Calculations on tetragonal Cu₂PdAuSn₂ (space group P4/nmm) with HSE06 yield a mean density of states in a window of roughly ±0.4 eV centred on EF of 0.272 states/eV per atom.
With BEEF-vdW, we obtain for Pt5CuP (space group P4/mmm) (+1.2% uniaxial strain along [100]) a mean density of states in a window of roughly ±0.2 eV centred on EF of 0.818 states/eV per atom, a strain-induced change in total energy of 0.783 meV/atom and a uniaxial tensile stress (negative in compression) of 1.376 GPa.
Calculations on Zn2LaBiO6 (space group R-3) (+3.6% shear strain between [11-20] and [1-100]) with evGW@r²SCAN yield a calculated smallest direct gap of 4.457 eV.
With r2SCAN, we obtain for PtRh3Cu2Al10 (space group Amm2) (on the lattice of Ag3PtCu2Al10) a mean density of states in a window of roughly ±0.4 eV centred on EF of 0.367 states/eV per atom.
With WC, we obtain for orthorhombic Mg₄La₂AuAg (space group Amm2) (Amm2 ordering, 44% unlike pairs) a calculated E_gap of 0.00 eV.
Calculations on tetragonal CdZnTe₂ (space group P4̄m2) (uniaxial [110] strain of +3%) with HSE06 yield a mean ε_trans of -1.087 %.
Calculations on trigonal CaAt₂ (calcium astatide) (space group P3̄m1) with HSE06+D3 yield an a of 4.589 angstrom, a unit cell dimension c of 7.374 angstrom, a calculated density of 5.681 g/cm3 and a ⟨dNN⟩ of 3.234 angstrom.
Calculations on CrGa (space group P21) with r2SCAN yield a calculated density of 6.896 g/cm3, a ⟨dNN⟩ of 2.694 angstrom, an a of 4.446 angstrom, a b of 5.444 angstrom, a unit cell dimension c of 4.844 angstrom and an angle β between the conventional lattice vectors a and c of 90.01 °.
Calculations on Mg4La4Al3CdIn4 (space group P-43m) with PBEsol yield a bulk modulus of 53 GPa.
With MACE-MPA-0 (machine-learned potential), we obtain for CuAuIn3 (space group P2/m) an arithmetic mean of the Voigt and Reuss shear moduli of 9.43 GPa, a VRH-averaged elastic modulus E of 26.66 GPa, a Hill-averaged Poisson ratio of 0.414, a longitudinal wave speed cL in a polycrystal of 2.659 km/s, a S-wave velocity of the polycrystalline material of 1.020 km/s and a Debye characteristic temperature from elastic data of 122.6 K.
With PBEsol, we obtain for trigonal Zn₆STe₅ (space group P3m1) a hole effective mass mh* harmonically averaged over directions of 0.224 mₑ.
With PET-OMat-S+D3(BJ) (machine-learned potential), we obtain for C2H6Zn (space group P21/c) (at 6 GPa) an atomic volume of 7.3 A^3/atom.
With HISS, we obtain for orthorhombic NbRu₄Al₃ (space group Cmmm) (biaxially strained by +1.6% in the (100) plane) an atomic volume of 13.9 A^3/atom.
Calculations on trigonal Pt₅SSe₈Te (space group P3m1) (biaxially strained by -1% in the (0001) plane) with r²SCAN+D3(BJ) yield an atomic volume of 21.1 A^3/atom.
Calculations on tetragonal Ga₃Al₂As₅ (space group I4̄m2) (uniaxial [100] strain of +1.5%) with r2SCAN yield a unit cell dimension c of 28.11 angstrom, a calculated density of 4.608 g/cm3, a ⟨dNN⟩ of 2.457 angstrom, a shortest bond length from Al to its first coordination sphere of 2.454 angstrom, a maximum first-shell Al–neighbour separation r_max of 2.469 angstrom and a mean ε_trans of -0.347 %.
Calculations on cubic NbFe₃Te₄ (space group P4̄3m) with PBEsol yield a calculated E_gap of 0.00 eV.
With PET-OMAD-S (machine-learned potential), we obtain for cubic Bi₂Ir₂O₇ (bismuth iridate) (space group Fd3̄m) (+1.5% equibiaxial strain in (111), other strain components zero) a strain-induced change in total energy of 7.360 meV/atom and an average in-plane stress (tensile positive) of 6.141 GPa.
Calculations on Co2Pd2Mn (space group I4mm) with PET-OMat-S (machine-learned potential) yield a formation energy from the elements of -0.04 eV atom⁻¹.
With PBEsol+DMFT, we obtain for rhombohedral Co₃AgPd₂Sb₆ (space group R3̄) a maximum long-time d-shell magnetic moment in the paramagnetic phase of 0.232 μB, a max. instantaneous d moment of 1.356 μB and a mass enhancement factor of 1.290.
With r²SCAN-L, we obtain for HgWF6 (space group R-3) (remark: doubtful) an average electron effective mass of 7.22 mₑ.
Calculations on rhombohedral Ca₂InSbO₆ (space group R3) with SevenNet-0+D3(BJ) (machine-learned potential) yield a bulk modulus of 133 GPa.
With PET-OMat-S (machine-learned potential), we obtain for monoclinic Ga₅Al₃Sb₆As₂ (space group Cm) a formation energy from the elements of -0.20 eV atom⁻¹.
Calculations on Zr4NO (space group P-421m) with MS-B86bl yield a mean density of states in a window of roughly ±0.4 eV centred on EF of 0.473 states/eV per atom.
With PBEsol, we obtain for tetragonal Ba₂PtO₂F₂ (space group I4/mmm) (biaxially strained by -3.6% in the (110) plane) an atomic volume of 16.2 A^3/atom.